DFT results

With HSE12, we obtain for MgCd$_2$SSe$_2$ (Imm2, orthorhombic) a calculated electronic band gap of 2.5 eV.
Calculations on KAgSe (P4/nmm, tetragonal) with HSE06 hybrid DFT yield a calculated electronic band gap of 1.4 eV.
Calculations on a (11$\bar{2}$0) slab of ZnSe (zinc(II) selenide) (R3m, rhombohedral) (4.0 Å thick) with HSE06 hybrid DFT yield a calculated electronic band gap of 3.6 eV. When bulk ZnSe (cubic, F-43m) is measured, the band gap is 2.8 eV.
With HSE06 hybrid DFT, we obtain for a (110) slab of Bi$_3$InTe$_6$ (Cmc2$_1$, orthorhombic) (9.6 Å thick) a calculated electronic band gap of 1.4 eV.